{"compound": "Ni2IrPdAl4", "space_group": "R-3m", "method": "r2SCAN", "wavelength (dip in reflectance) [nm]": 490, "reflectance (dip in reflectance) [%]": 33}